r2SCAN+rVV10 with PBEsol's Born charges and ε∞ gives rutile TiO2–GeO2 with (100) superlattice ordering (cation planes per layer: 5/1, stress-free, SG P2/m, axes: ideal rutile, single domain, const. strain, T = 0 K) (remark: this method missed its lab check; undoped rutile TiO2 comes out much too soft) a smallest principal component of the static permittivity tensor of 61.5, an intermediate principal static dielectric constant of 99.9 and a largest principal zero-frequency dielectric constant of 248. DFT (LDA) predicts that rock-salt MgO with 4 Sr for Mg in 16 formula units (one quasi-random cell, stress-free, space group Cm, pseudocubic axes a ≤ b ≤ c, single domain at 0 K and fixed strain) (remark: the same calculation in r2SCAN+rVV10 missed its lab check; a very soft mode makes the permittivity uncertain along one axis; the cell is polar, so this may be a frozen ferroelectric's response; r2SCAN+rVV10 misses the rise in permittivity seen in real (Be,Mg)O films) has a smallest principal component of the static permittivity tensor of 22.0, an intermediate principal static dielectric constant of 39.0 and a largest principal zero-frequency dielectric constant of 169. DFT-PBEsol gives TiO2 in the rutile structure with Er on 2 of the Ti sites and 1 O site left vacant in 8 formula units (stress-free orthorhombic cell (Imm2), most stable ordering examined, axes of the rutile prototype with a ≤ b, constant-strain values for one domain at 0 K) (remark: the same calculation in r2SCAN+rVV10 missed its lab check; undoped rutile TiO2 comes out much too soft) a smallest principal component of the static permittivity tensor of 14.4, an intermediate principal static dielectric constant of 42.8 and a largest principal zero-frequency dielectric constant of 47.5. r2SCAN+rVV10 with PBEsol's Born charges and ε∞ predicts that rutile TiO2 ((110) film at +3% biaxial strain, space group Ima2, the ideal rutile cell's axes a ≤ b, single domain at 0 K and fixed strain) (remark: this method missed its lab check; the cell is polar, so this may be a frozen ferroelectric's response; undoped rutile TiO2 comes out much too soft) has a smallest principal component of the static permittivity tensor of 103, an intermediate principal static dielectric constant of 134 and a largest principal zero-frequency dielectric constant of 313.